First-principles data

Calculations on Cl substituting for Te (site 1 of 3) in Zr5Te6 in P-3m1 (1 in 18) with r2SCAN yield a unit-cell parameter a of 11.76 Å, a unit-cell parameter c of 7.156 Å, a mean distance between the dopant and its 5 nearest neighbours of 2.889 Å and a relative variation of the volume per atom of -0.895 %. Calculations on Ga4AlPSb4 in R3m, No. 160 with r2SCAN yield a unit-cell parameter a of 4.256 Å and a unit-cell parameter c of 52.02 Å. With r2SCAN, we obtain for Pt2Cu in P63/mmc, No. 194 a unit-cell parameter a of 2.718 Å, a unit-cell parameter c of 13.32 Å, a D_calc of 17.67 g/cm3, an average nearest-neighbor distance of 2.637 Å and a shortest interatomic distance d_min of 2.637 Å. Calculations on arsenic incorporated on the aluminum sublattice (As(Al)) in AgAlO2 in Pna21, No. 33 (1 in 8) with r2SCAN yield a unit-cell parameter a of 5.450 Å, a lattice constant b of 7.035 Å, a unit-cell parameter c of 5.356 Å, a mean distance between the dopant and its 4 nearest neighbours of 1.864 Å and a relative variation of the volume per atom of 0.290 %. Calculations on platinum incorporated on the gold sublattice (Pt(Au)) (5-fold site) in LaAu3In4 in P4/mmm, No. 123 (1 in 12) with r2SCAN yield a unit-cell parameter a of 4.525 Å, a unit-cell parameter c of 9.273 Å, a mean distance between the dopant and its 5 nearest neighbours of 2.722 Å and a relative variation of the volume per atom of -0.396 %. With r2SCAN, we obtain for bismuth incorporated on the sulfur sublattice (Bi(S)) in KLiS in P63/mmc, No. 194 (1 in 8) a unit-cell parameter a of 4.266 Å, a unit-cell parameter c of 9.257 Å, a mean distance between the dopant and its 3 nearest neighbours of 2.769 Å and a relative variation of the volume per atom of 6.977 %. With r2SCAN, we obtain for MgIn2 in Cm, No. 8 a unit-cell parameter a of 11.62 Å, a lattice constant b of 3.417 Å, a unit-cell parameter c of 7.631 Å, a D_calc of 5.774 g/cm3, an average nearest-neighbor distance of 3.119 Å and an angle between the a and c axes of the conventional cell of 105.4 deg. With r2SCAN, we obtain for SrAg2Zn in R3m, No. 160 a unit-cell parameter a of 4.581 Å and a unit-cell parameter c of 16.09 Å.